Compound, Space group, System, Functional, Volume [Å³/atom]
HfTiO4, P4/nbm, (001) in-plane biaxial strain of -2.4%, SevenNet-0 (machine-learned potential), 10